DFT results

We ran DFT-r2SCAN on Cd5HgTe6 (No. 157) and found that its E_f is -0.50 eV atom⁻¹. When bulk KO3I (P1) is measured, the optical gap is 4.02 eV (single crystal, 298 K, optical absorption edge). We ran HSE06@PBE on rhombohedral KO3I(11-20) (9.2-Å-thick slab) and found that its theoretical minimum direct energy gap is 4.432 eV. We ran PET-OMat-S (machine-learned potential) on S substituting for Br in Pb2As3O6Br (P21/m) (1 in 4) and found that its energy of substitution is 2.22 eV. We ran DFT-r2SCAN on the point defect Ga_Ge in L12 Ni3Ge (1 in every 8 substituted) and found that its length of lattice vector a is 3.533 Å, its ⟨dNN⟩ (dopant site, 12-fold coordination) is 2.504 Å and its per-atom volume change ΔV/V0 is 0.013 %. When the (010) surface of SnGeBi2Se5 (Cm) (8.7 Å film) is calculated with rSCAN, the theoretical electronic band gap is 0.52 eV. We ran DFT (LDA) on the point defect Pt_Rh in MnRh2S4 (No. 141) (1 in every 8 substituted) (remark: doubtful) and found that its total spin moment ms of the cell is 0.175 μ_B and its largest on-site spin moment is 3.917 μ_B. When a neutral He interstitial in Ti3NbPt12 (P4/mmm) (32-atom cell) is calculated with DFT-r2SCAN, the largest displacement magnitude among host-lattice atoms is 0.485 Å. When the neutral point defect V_Ca (next to 6 Ge) in CaInGe (No. 194) (36-atom supercell) is calculated with DFT-HSE06, the density of states within about 0.4 eV of the Fermi energy is 0.129 states/eV per atom.